First-principles data

According to rev-vdW-DF2, the surface dissociation step PF2* + * → PF* + F* on Al/Ru-terminated RuAl(110) has a r(P···F) of the scissile bond in the transition structure of 1.90 Å, an abs(ν_imag) at the TS, rigid slab of 86 cm^-1, a net Bader charge of the adsorbate at the transition state of -0.68 e and a zero-point energy contribution to the forward activation barrier of -0.03 eV.